Simulation summary

When CuAgCdGeTe<sub>4</sub> in No. 82 is calculated with DFT-LDA, the volume per atom is 29.3 Å3/atom. When Sr<sub>3</sub>Ag<sub>2</sub>Cu<sub>2</sub>P<sub>4</sub> in No. 164 is calculated with r2SCAN meta-GGA, the bulk modulus K is 67 GPa. When NbZr<sub>2</sub> in No. 191 is calculated with SOGGA, the lowest ω<sub>opt</sub>(Γ) (< 0 if imaginary) is -28.20 cm⁻¹. When half-Heusler YPtSb (-2.25% uniaxial deformation along [111]) is calculated with PET-OMAD-S (machine-learned potential), the ΔE vs. the undeformed cell is 5.222 meV atom⁻¹ and the uniaxial tensile stress (negative in compression) is -3.219 GPa.